First-principles data

[binary-encounter-Bethe (BEB) theory on Hartree-Fock orbitals with an ωB97M-V threshold] gaseous TaF5, name: tantalum pentafluoride (remark: not checked against measurements; Hartree-Fock's electronic state may differ from DFT's): Maxwellian electron-impact ionization rate coefficient at T_e = 2 eV = 7.9e-18 m³/s, Maxwellian electron-impact ionization rate coefficient at T_e = 3 eV = 1.8e-16 m³/s, Maxwellian electron-impact ionization rate coefficient at T_e = 5 eV = 2.6e-15 m³/s, Maxwellian electron-impact ionization rate coefficient at T_e = 10 eV = 2.6e-14 m³/s
[PBE0-D3(BJ)//ωB97X-D3(BJ)] the gas-phase dissociation Ir(C5Me5)(CO) → Ir(C5Me5) + CO (remark: not checked against measurements; a ground state's spin is unsure): bond dissociation energy D_0 = 3.11 eV
[PBEsol + Landauer transport] fcc Cu Σ9 (221)[1-10] symmetrical tilt grain boundary containing Mo, substituting for Cu, 1.3 solute atoms per nm² (remark: the same calculation in r2SCAN missed its lab check on pure metals' clean boundaries; what a magnetic solute adds depends strongly on the functional; the functionals differ on the solute's moment; may not be converged; its magnetic state is unsure): Δγ_GB (specific resistance change from the clean GB) = 0.313 fΩ m², RA = 0.559 fΩ m², average reflection probability R = 38.9 %, conductance per area from the Landauer formula = 0.6961 ×10¹⁵ S/m²
[r²SCAN] amorphous oxide with a metal composition of In:Ga:Zn = 1:3:2, Ga atom (bonded to 5 O; to 4 O without the defect; 3.84 Å from the defect) at an O vacancy holding one H (charge -1; as H on metal; the missing O was bonded to 1 In, 1 Ga and 1 Zn; nearest metals Zn at 1.8 Å, In at 2.3 Å, Ga at 2.8 Å, Zn at 3.2 Å and Ga at 3.5 Å) (remark: not checked against measurements; a learned potential made the glass; metals trap two of the electrons, and in HSE06 such forms are almost never as stable as charge +1; includes a lasting rearrangement of the glass; without the cell's charged background, about 0.2 eV higher per unit of positive charge; with the core hole its sign may differ): initial-state gallium 1s core-electron binding energy minus its mean value in the film without defects = -0.21 eV, Ga 1s binding energy shift without final-state effects, relative to the same atom in the absence of the defect = -0.09 eV
[ωB97M-V without VV10//ωB97X-D3(BJ)] gaseous Ag(CO), name: carbonylsilver: net dipole moment = 0.69 D
[DD-RSH-CAM] MgO (Fm-3m), interstitial N (remark: a lower state may be missing; the guest may have taken a host atom's site; the host's gap may be too wide; this method missed its lab check): (−3/−1) defect level above the top of the valence band = 7.67 eV, (−3/−1) defect level below the bottom of the conduction band = 0.85 eV
[r²SCAN+rVV10//rev-vdW-DF2] CH3CH2I(ads) → CH2CH2I(ads) + H(ads) on Mo(110) at a CH2CHCH2 precoverage of 2.7 nm⁻², 1.12 nm² cell (remark: the same calculation in rev-vdW-DF2 missed its lab check on clean surfaces' barriers; the barrier may be too high, as the path starts above the reactants' lowest state; any barrier to entering the layer is left out; the saddle is mainly another motion than the bond's breaking; further bonds break past the saddle): transition-state energy referenced to the vapour-phase reactant = -0.82 eV
[PBEsol ΔSCF on r²SCAN+rVV10 geometries] hydroxylated bixbyite Y2O3(111), with 3.1 bridging OH per nm², surface Y atom (bonded to 5 O, and to S of the adsorbate; 1.5 Å below the adsorbate-free surface's top heavy atom; one of 3 alike) beside the adsorbed product of the step OH* + EtSH → SEt* + H2O, coverage 0.52 per nm² (remark: its lab check passed, but had no case like this; the product may have lower forms; less sure for a transition metal in a compound): ΔBE(Y 3d5/2) vs. the substrate peak = 0.20 eV
[ωB97M-V//ωB97X-D3(BJ)] removal of one fluorine atom from an isolated InF(OH)2 molecule to leave In(OH)2 (remark: not checked against measurements): bond dissociation energy D_0 = 4.60 eV
[transition-state theory on optB88-vdW//r²SCAN+rVV10] Ru (0001), bare, reaction Ti(NMe2)4 → C8H23N4Ti* + H* (by C-H scission; Ti(NMe2)4 = tetrakis(dimethylamido)titanium) at a full inhibitor layer of bis(dimethylamino)dimethylsilane (bound by SiMe2(NMe2)2 → SiC6H17N2* + ½ H2; 1.9 per nm²), 1.57 nm² cell, gas at 10 Pa (remark: not checked against measurements; assumes that the H is carried off; the inhibitors move aside, over an unknown barrier; with estimated vibrations): log10(r_net / s⁻¹) per site at 150 °C, competing reactions neglected = -11.6, log10(r_net / s⁻¹) per site at 250 °C, competing reactions neglected = -10.7, log10(r_net / s⁻¹) per site at 350 °C, competing reactions neglected = -10.1
[B2GP-PLYP-D3(BJ)//ωB97X-D3(BJ)] gaseous SiCl2(CO), name: carbonyldichlorosilicon (remark: not checked against measurements): IE_v = 9.51 eV, adiabatic IP = 8.60 eV, EA_v = 0.36 eV, EA_adiab = 1.34 eV, first VDE of the corresponding monoanion = 1.89 eV
[ωB97M-V//ωB97X-D3(BJ)] CFCl2I⁻(g) → CCl2I(g) + F⁻(g) (remark: not checked against measurements): fragmentation energy at 0 K = 2.69 eV
[HSE06 on r²SCAN geometries] amorphous In-Zn mixed oxide with a molar In-to-Zn ratio of 2:1, In atom (bonded to 4 O and 1 H; to 5 O without the defect; 2.14 Å from the defect) at an O vacancy holding two H (charge +2; as one H on metal and a hydroxyl; the missing O was bonded to 4 In; nearest metals In at 2.1 Å, In at 2.2 Å, In at 2.7 Å, In at 3.1 Å and In at 3.5 Å) (remark: such values missed their lab check, which had only other elements; a learned potential made the glass): ¹¹⁵In quadrupolar coupling constant C_Q = -178 MHz
[PBEsol (partly with r²SCAN force constants) + T-matrix and Boltzmann transport] β-silicon nitride (P6_3/m), O dopant on a N site (O_{N}), 2c (on the threefold axis) N site, charge -1, no free-carrier scattering, 1e20 defects/cm³ (remark: the same calculation in r2SCAN missed its lab check on dopants that give free carriers; this method makes the pure crystal's conductivity far too high): average defect scattering rate of 2 THz phonons from mass contrast alone = 0.00078 ns⁻¹, average defect scattering rate of 3 THz phonons from mass contrast alone = 0.0048 ns⁻¹, average defect scattering rate of 4 THz phonons from mass contrast alone = 0.010 ns⁻¹, average defect scattering rate of 6 THz phonons from mass contrast alone = 0.081 ns⁻¹, average defect scattering rate of 8 THz phonons from mass contrast alone = 0.46 ns⁻¹, average defect scattering rate of 12 THz phonons from mass contrast alone = 3.9 ns⁻¹
[ωB97M-V/SMD//B3LYP-D4 with no outer waters] [Fe(CN)3(H2O)3] in aqueous solution, octahedral, doublet, ligand bound by 3 C; ligand, in any protonation state: cyanide: highest occupied molecular orbital (HOMO) energy = -10.731 eV, LUMO energy (may be a diffuse state) = -1.002 eV, ΔG_solv (implicit solvent) = -202.7 kJ/mol, electric dipole moment (μ) = 19.50 D
[r²SCAN] H_i in the interfacial region of Si4O5N2 on Si(001), 8.2 Å into the Si from interface 2, bonded to 2 Si at charge +1, bonded to 1 Si at charge -1 (remark: one site in one model; the same calculation in HSE06 missed its lab check): Fermi energy relative to the Si VBM at which charge states +1 and -1 are equally stable = 0.60 eV
[transition-state theory on optB88-vdW//r²SCAN+rVV10] amorphous SiO2 with 4.1 OH/nm², MoO2Cl2 adsorbed on a full inhibitor layer of pyridine (bound by pyridine → pyridine*; 2.1 per nm²), less one molecule per cell,, 1.45 nm² cell, gas at 10 Pa (remark: not checked against measurements; one patch of a glass that a learned potential made; the slab has a lower form; with estimated vibrations): log10 θ_eq of the intact molecule at 400 °C, neglecting reactions = -5.2
[r²SCAN+rVV10] RuO4 on clean β-Mo2N(001), coverage 0.69 per nm², intact (remark: this method missed its lab check; partly dissociated, with a bond stretched by over 18%; the surface is metastable, as it has a lower form): binding energy to the surface (negative if bound) = -9.43 eV
[r²SCAN] 4H-SiC (P63mc), interstitial N, 4H polytype, charge 0, Cs symmetry, local vibrational mode: the 4th highest of 4, in a phonon gap (remark: its lab check passed, but had no case like this): isotopic shift in harmonic frequency on replacing the defect's ¹⁴N with ¹⁵N = -3.8 cm^-1
[RPBE] phosphorus at the coincidence interface of copper (111) with silicon-terminated 3C-SiC(111), one solute atom per 0.72 nm², matched at 13:9 surface cells, rotated by 13.9°, SiC strained by -1.4% and -1.4% (remark: the same calculation in r2SCAN missed its lab check; an idealized interface, with no sites tried inside the SiC; the conductor would break within itself first): Rice-Wang strengthening energy per solute atom (positive = strengthening, negative = embrittling), solute remaining on the Cu surface = 0.04 eV
[r²SCAN with HSE06 band edges] β-molybdenum disilicide, F interstitial (F_{i}) (remark: an unsure finite-size correction; a lower state may be missing; this method missed its lab check): (−1/+1) defect level above the top of the valence band = 0.21 eV, (−1/+1) defect level below the bottom of the conduction band = 0.32 eV
[PBE0-D3(BJ) on r²SCAN+rVV10 geometries] amorphous Al3O3N network, reaction Al-O + H2O → Al-OH + H-O of one molecule with one Al-O bond, mean over 2 typical bonds (remark: barely checked against measurements; a learned potential made the glass; probably about 0.2 eV too low, to judge by coupled cluster on molecules; the search is unsure in glasses with a metal; many such bonds gave no path; the molecule may have easier ways to react; at some sites the attacked bond doesn't fully break; at some sites it includes a lasting rearrangement of the glass): energy of the transition state with respect to the separated reactants (free molecule and glass) = 1.57 eV
[DD-RSH-CAM] c-indium oxide, Ir dopant on an In site (Ir_{In}), on the 8a site with 6 O neighbours at a mean 2.18 Å (remark: the carriers may be the host's own; a charge may not be stable; a further charge may be stable): highest stable charge q = 4 e
[rev-vdW-DF2] substitutional Mg impurity at a lattice site 4.4 Å beneath the (110) surface of W (remark: this method missed its lab check on pure metals): substitution energy of Mg for W relative to bulk Mg and bulk W = 1.19 eV
[r²SCAN] amorphous InGaZnO4 of low density (5.53 g/cm³), O atom (bonded to 2 In and 1 Ga; 3.76 Å from the defect) at an O vacancy holding one H (charge -1; as H on metal; the missing O was bonded to 2 In and 1 Ga; nearest metals In at 1.9 Å, Ga at 1.9 Å, In at 2.1 Å, Zn at 3.9 Å and Zn at 3.9 Å) (remark: such values missed their lab check; a learned potential made the glass; metals trap two of the electrons, and in HSE06 such forms are almost never as stable as charge +1): nuclear quadrupole coupling constant C_Q of ¹⁷O = 5.01 MHz, quadrupolar asymmetry = 0.22
[DD-r²SCAN] hexagonal gallium nitride, As-vacancy pair (As_{N}–Vac_{N}), in its lowest form at each charge (remark: not checked against measurements): relaxation volume in charge state +1 with the Fermi level at the valence band maximum = 15.9 Å^3, relaxation volume for q = +1, E_F at the CBM = 21.9 Å^3, slope of defect formation energy vs. (001) biaxial tensile strain, charge state +1, Fermi level at VBM = -288 meV/%, rate of change of the formation energy with uniaxial-stress tensile strain along [100], q = +1, Fermi energy at the valence band edge, lowest value over orientations = -134 meV/%, max. dE_f/dε over orientations (uniaxial stress ∥ [100], tensile ε > 0, q = +1, E_F = E_VBM) = -56 meV/%
[HSE06 ΔSCF on r²SCAN geometries] cubic Sc2O3 (Ia-3), vacancy of Sc next to interstitial H, charge -2, on the Sc site with 6 O at 2.08 to 2.16 Å, atom: Sc with 6 O at 1.99 to 2.22 Å, 3.2 Å from the defect (remark: such values missed their lab check, which had only other elements): scandium 2p core-electron binding energy minus its value at the same site in the defect-free lattice = -0.91 eV, Sc 2p core-level binding energy shift relative to the average over Sc sites in the perfect crystal = -0.82 eV
[r²SCAN+rVV10] monoclinic (P21/c) HfO2 with La on 3.12% of the cation sites and Ta on 3.12% of the cation sites, stress-free, one quasi-random Hf30LaTaO64 cell: effective coordination number of O = 3.4, mean interatomic distance from O to its bonded neighbors = 2.128 angstrom
[RPBE] junction of (111)-oriented fcc iridium with (0001)-oriented C40-phase NbSi2, listed from the bottom up, matched at 3:1 surface cells, strained by up to 0.9%, close-packed rows parallel (remark: the same calculation in r2SCAN missed its lab check; an idealized interface): W_ad of the Ir/NbSi2 interface with Ir below = 4.44 J/m²
[ωB97M-V/SMD//B3LYP-D4 with 12 explicit outer waters] [VO(O2)(H2O)4]⁺ cation in water, pentagonal bipyramidal, singlet, ligand bound by 2 O; ligand, in any protonation state: peroxide: net intrinsic atomic orbital charge of the outer-sphere water molecules = 0.49 e
[r²SCAN+rVV10] amorphous organosilicate dielectric (SiCOH) containing one -CH3 group per silicon atom (simulated as Si22C22O33H66), reaction Si-CH3 + NH3 → Si-NH2 + CH4 of one molecule with one Si-CH3 bond, at one 1.84 Å bond picked for a low product, with the attacked Si bonded to 3 O and 1 C, and the leaving C to 3 H and 1 Si at angles of 110°, 112° and 112° to the bond, with the molecule beside it, before it reacts (remark: the glass is a bond-switching model): separation between the Si under attack and the departing C = 1.84 angstrom, distance of the molecule's nitrogen atom from the attacked silicon atom = 4.78 angstrom, N(molecule)–H(transferred) distance = 1.02 angstrom, separation between the departing carbon and the hydrogen being transferred = 6.12 angstrom
[r²SCAN with a full core hole] amorphous oxide with a metal composition of In:Ga:Zn = 4:1:1, O atom (of a hydroxyl; neighbours In at 2.11 Å (which has 5 O), In at 2.15 Å (5 O); H at 0.990 Å; 0.99 Å from the defect) at interstitial H (charge +1; as a hydroxyl; nearest metals In at 2.6 Å, In at 2.6 Å, In at 2.7 Å, In at 3.2 Å and In at 3.5 Å), 1 eV broadening, energy scale calibrated to ZnO's measured peak (remark: not checked against measurements; a learned potential made the glass; the structure isn't a minimum in HSE06): O K-edge absorption cross section at the 1st of 2 peaks = 1.38 Mb, absolute height of the 2nd of 2 peaks in the oxygen K-edge absorption spectrum = 0.41 Mb